Simulation summary

compound & space group & system & method & remark & energy of substitution [eV] \\
\hline
BaIr2Sn2 & Cmme & Ga substituting for Sn (4-fold site), 1 in 12 & vdW-DF-cx & doubtful: it includes the strain energy of another functional's geometry & -0.02 \\
LaSAt & R$\bar{3}$m, #166 & point defect As$_{S}$, 1 out of 8 & optB88-vdW & doubtful: it includes the strain energy of another functional's geometry & 3.37 \\
CuPt$_{6}$Fe & P4/mmm, #123 & point defect Co$_{Fe}$, 1 out of 4 & r2SCAN meta-GGA & - & 0.67 \\
TiS$_{2}$ & I4$_{1}$/amd, #141 & point defect Pd$_{Ti}$, 1 out of 8 & r2SCAN meta-GGA & - & 4.17 \\
β′-MoO3 & P21/c & La substituting for Mo (site 2 of 2), 1 in 8 & DFT (PBEsol) & - & 2.99 \\
Ba2ScBiO6 & R-3 & N substituting for O, 1 in 18 & DFT (PBEsol) & - & 5.05 \\
Ti$_{4}$Si$_{2}$CN & P$\bar{3}$m1, #164 & point defect Al$_{Si}$, 1 out of 8 & r²SCAN+D3(BJ) & - & 0.27 \\
Ag6InSn & P-6m2 & Ga substituting for Sn, 1 in 6 & PET-OMat-S (machine-learned potential) & - & 0.03 \\
WPt2 & Immm & Sn substituting for Pt, 1 in 18 & r²SCAN-L & doubtful: it includes the strain energy of another functional's geometry & 1.83 \\
Zr5Ga3 & P63/mcm & V substituting for Zr (8-fold site), 1 in 20 & r2SCAN meta-GGA & - & 0.57 \\
Ga$_{8}$PAs$_{7}$ & I$\bar{4}$2m, #121 & point defect Ge$_{Ga}$ (next to 3 As and 1 P), 1 out of 16 & HSE06 hybrid DFT & doubtful & 1.81 \\
AlGa$_{3}$N$_{4}$ & R3m, #160 & point defect C$_{N}$ (site 4 of 4), 1 out of 16 & SevenNet-0 (machine-learned potential) & - & 3.52 \\